Q: What does DFT (PBE) give for Sn3C3Si2 in No. 156?
A: The density ρ is 5.592 g/cm^3, the average distance from each atom to its closest neighbor is 2.078 angstrom, the a-axis lattice constant is 3.220 angstrom, the lattice parameter c is 14.83 angstrom and the mean distance d_avg of the 4 nearest atoms from the C site is 1.943 angstrom.

Task: estimate the rev-vdW-DF2 result for NbWTe4 in P-6m2.
Answer: density ρ 8.381 g/cm^3, average distance from each atom to its closest neighbor 2.770 angstrom, a-axis lattice constant 3.600 angstrom, lattice parameter c 13.89 angstrom and mean distance d_avg of the 3 nearest atoms from the Te site 2.770 angstrom